[GGA-PBEsol] α-cristobalite SiO2(101) with 4.9 single silanols per nm², band of the O-H stretch of weakly hydrogen-bonded OH bonded to Si (one mode per cell) at the reacting site before the step Al-O-H* + Hf(NMe2)4 → Al-O-Hf(NMe2)3* + HNMe2 (earlier: AlMe3 monomer binds at O-H and loses Me as CH4, then H2O replaces the grafted group's Me with OH, releasing CH4 (twice)), 1.6 nm² cell (remark: not checked against measurements; rough, from few k-points): infrared intensity (per cell, summed over both in-plane directions) = 81 km/mol